Task: estimate the RPBE ΔSCF on r²SCAN+rVV10 geometries result for a Fe atom (in C4FeO4; bonded to 4 C, and to 3 Cu of the surface) of reacted Fe(CO)5 (split into C4FeO4 (on Cu) and CO (on Cu)) on pristine Cu(111) (areal coverage of 1.14 per square nanometer) (remark: its lab check passed, but had no case like this; its calibration, in a metal, may not carry over; other products may be lower; less sure for a transition metal in a compound).
Answer: Fe 2p3/2 core-level binding energy relative to E_F (calibrated against one experimental peak) 707.90 eV